formula & case & functional & closest Cu-Si approach [Å] & closest Cu-Ni approach [Å] & solute-induced expansion normal to the boundary (relative to the clean boundary) [Å] \\
\hline
Cu substituting for Ni at the (111) twin boundary in MnP-type NiSi & 2.63 solute atoms per nm² & r2SCAN meta-GGA & 2.38 & 2.58 & 0.04 \\